DFT results

| Crystal | Space group | Case | Theory | Remark | Result |
|---|---|---|---|---|---|
| clean (10$\bar{1}$0) facet of GaN | - | etch step (*N)2(*NH)GaF → the surface without it + GaF(g) (GaF leaving; once the site has reacted with 1 HF), 0.99 nm² cell | RPBE//r²SCAN+rVV10 | not checked against measurements; it's only for a move to another site | ΔE$_{r}$ with products still adsorbed 2.84 eV |
| monoclinic HfO2 | P21/c | Lu on Hf's site next to a vacancy of O, on the O site with 3 Hf neighbours at a mean 2.08 Å, net spin 0 μB at charge -1 and 1 μB at charge -2 | r2SCAN meta-GGA | the pair isn't bound at some charges; one charge would lose its carrier to a band; the host also self-traps holes; such energies were too low in their lab check | vertical luminescence energy for valence-band hole capture, initial defect charge -2 4.00 eV |
| monolayer MoS$_{2}$ capped with amorphous SiO$_{2}$ | - | added F atom (bonded to 3 Mo at 2.17 to 2.21 Å; 1.9 Å into the monolayer MoS2 from the interface) at an S vacancy with added 2 F (charge +2; 1.2 Å into the monolayer MoS2 from the interface) in a stack | r²SCAN ΔSCF on HSE06+D3(BJ) geometries | atoms' shifts narrowly missed their lab check; one small model of the interface | F 1s BE with respect to the VBM of monolayer MoS$_{2}$ (calibrated to one measured peak) 685.87 eV |
| SiH3 adsorbed on Ru(10-15) precovered with 5.9 Si per nm² | - | 1.35 nm² cell | RPBE//rev-vdW-DF2 | the same calculation in rev-vdW-DF2 missed its lab check on clean surfaces; an adsorbed state may be short-lived | change in adsorption energy relative to the clean surface (positive = weaker binding) 0.13 eV |
| the reaction SiCl3F* → SiCl3* + F* on Co/Si-terminated CoSi2(110) | - | - | optB88-vdW//rev-vdW-DF2 | not checked against measurements | reaction energy for separately adsorbed reactants and products -0.54 eV |
| p-OSG (SiCOH) with 2 CH3 per 3 Si (cell composition Si$_{27}$C$_{18}$O$_{45}$H$_{54}$) | - | reaction Si-O + CH3OH → Si-OCH3 + H-O of one molecule with one Si-O bond, at one 1.61 Å bond picked for a low transition state, with the attacked Si bonded to 4 O, and the leaving O to 2 Si at an angle of 148° to the bond | r²SCAN+rVV10 | this method missed its lab check on reaction energies; the glass is a bond-switching model | product-state energy with the free molecule plus empty glass as the zero of energy (negative = more stable) -0.27 eV |
| (0001) face of bare rhenium | - | ordered monolayer of the phosphonic acid C6H7O3P (R-PO(OH)2 → RPO3H* + ½ H2, R = phenyl), 3.81 molecules per nm², 2 per cell | rev-vdW-DF2 | not checked against measurements | ΔE$_{rxn}$ per molecule (vs uncoated surface + gas, negative if favourable) -2.58 eV; monolayer formation energy per unit area from the uncoated surface and the gas (negative if favourable) -9.9 eV/nm²; surface work function prior to functionalisation 5.27 eV |
| clean (0001) surface of cobalt | - | band of the C-C stretch of CH bonded to two C (the 2nd highest in wavenumber of 4 such; one mode per cell) at the reacting site after the step aniline → NHPh* + H* (aniline dissociates at a bond to H), 0.8 nm² cell | rev-vdW-DF2 | not checked against measurements; the product may have lower forms | IR intensity per cell with the field normal to the surface 0.0 km/mol |
| initially bare β-Si3N4(10-10), then modified (2 N replaced by 3 O: 3.0 per nm²) | - | recoil ejection of SiO from the surface, kick along the outward normal to the group SiO as a whole with ligands that it shared with its neighbours, which has 1 Si-N, 2 Si-O and 1 O-Si bonds to the surface and whose Si lies 1.04 Å below the highest atom, 1.32 nm² cell at 0 K | r2SCAN meta-GGA | - | mean Bader charge on the bonded N neighbors before the kick -2.28 e; mean Bader charge on the bonded O neighbors before the kick -1.59 e; mean Bader charge on the bonded Si neighbors before the kick 3.15 e |
| I* on Si-terminated tetragonal WSi$_{2}$(112) pre-covered with 4.0 N(CH$_{3}$)$_{2}$ nm⁻² | - | 1.24 nm² cell | optB88-vdW//rev-vdW-DF2 | the same calculation in rev-vdW-DF2 missed its lab check on clean surfaces | adsorption energy, with more negative values meaning stronger binding -2.58 eV; change in adsorption energy relative to the clean surface (positive = weaker binding) 0.18 eV |
| clean (111) surface of platinum | - | surface Pt atom (bonded to 9 Pt, and to C of the adsorbate; 0.2 Å above the adsorbate-free surface's top heavy atom; one of 2 alike) beside the adsorbed product of the step ZnEt* → Zn* + Et* (earlier: ZnEt2 dissociates at its bond to Et), coverage 0.94 per nm² | r²SCAN+rVV10 | the program warned about the relaxation's electronic state; the product may have lower forms | min. Pt-Pt bond distance 2.76 Å; max. Pt-Pt bond distance 2.94 Å; Pt–C(ads) bond length 2.07 Å |
| amorphous In-Zn mixed oxide with a molar In-to-Zn ratio of 1:1 | - | Zn atom (bonded to 4 O; to 5 O without the defect; 2.32 Å from the defect) at an O vacancy holding one H (charge +1; as H on metal; the missing O was bonded to 1 In and 3 Zn; nearest metals Zn at 2.0 Å, In at 2.2 Å, Zn at 2.3 Å, In at 3.0 Å and Zn at 3.1 Å) | r2SCAN meta-GGA | such values missed their lab check; a learned potential made the glass; includes a lasting rearrangement of the glass | C_Q(⁶⁷Zn) 25.8 MHz; EFG tensor asymmetry 0.75 |